{"compound": "vacuum-separated ZrO₂ (101) slab containing 6 cation planes and constructed from the tetragonal structure (space group P42/nmc)", "system": "indexed with a = 3.6 Å, b = 3.6 Å, c = 5.2 Å, no adsorbates, Be-doped in the first cation layer, 1 Be on Zr sites and 1 O vacancy per 45 Å² cell", "method": "PBEsol on r2SCAN+rVV10 geometries", "remark": "the same calculation in r2SCAN+rVV10 missed its lab check; the doped film is only metastable with the dopants in the middle", "E_seg of Be from mid-film, negative = favorable [eV per Be]": -1.388}
{"compound": "freestanding anatase (I41/amd) TiO₂ (101) slab with 6 cation layers", "system": "2×1 lateral cell (39 Å²), no adsorbates, 1 substitutional Be at Ti sites and 1 V_O, dopants in the subsurface cation layer", "method": "r2SCAN+rVV10", "remark": "this method missed its lab check", "E_seg of Be from mid-film, negative = favorable [eV per Be]": -0.196}